DFT results

Crystal, Symmetry, System, Functional, Lowest optical phonon at the zone centre (negative if imaginary) [cm⁻¹]
Cu2Al, "I4/mmm, No. 139", fixed Au2Al cell, r2SCAN, 80.85